Calculated properties

Crystal & Symmetry & System & Functional & Remark & Result & experiment \\
\hline
rock-salt ScN & Fm-3m & (110) surface, 7.9 Å film & PBE & - & computed bandgap 0.0 eV & bulk ScN (Fm-3m): band gap = 0.9 eV \\
In$_{2}$Al$_{4}$Ga$_{2}$As$_{5}$N$_{3}$ & Pm & - & r2SCAN & - & mass per unit volume 4.970 g/cm³; average nearest-neighbor distance ⟨d$_{NN}$⟩ 2.134 angstrom; lattice parameter a 6.248 angstrom; b 3.711 angstrom; lattice parameter c 12.88 angstrom; lattice parameter β (conventional cell) 90.16 ° & - \\
arsenopyrite (iron arsenic sulfide) & - & - & HSE06 & - & computed direct gap E$_{g}$,dir 1.757 eV & band gap = 0.78 eV \\
Na$_{2}$NiTiO$_{4}$ & P2/m & neutral point defect $\mathrm{Vac_{Na}}$ (site 1 of 2), 32-atom cell & PBE & doubtful: the cell's symmetry or starting geometry may have kept it from a lower structure & avg. 1NN radial relaxation around the defect (+ outward, − inward) 0.076 angstrom; maximum atomic displacement in the host lattice 0.117 angstrom & - \\
Ag$_{3}$Cd & P6$_{3}$/mmc & - & r2SCAN & doubtful & D(E) averaged from about 0.4 eV below to about 0.4 eV above E$_{F}$ 0.340 states/eV per atom & - \\
ScInO$_{3}$ & R3c & - & PBEsol & - & computed largest eigenvalue gap in the neighborhood of the Fermi level 2.817 eV; computed HOMO-LUMO gap 2.817 eV & - \\
zincblende Si$_{0.5}$Ge$_{0.5}$ & F$\bar{4}$3m & (110) slab, 15.9 Å film, hydrogen-capped & PET-OMAD-S (machine-learned potential) & - & γ (relative to bulk and molecular H$_{2}$) 0.231 J m⁻² & - \\
AuAg$_{4}$In$_{3}$ & P$\bar{6}$m2 & point defect $\mathrm{Mg_{In}}$ (next to 12 In), 1 in 12 & PBE & doubtful & D(E) averaged from about 0.4 eV below to about 0.4 eV above E$_{F}$ 0.297 states/eV per atom & - \\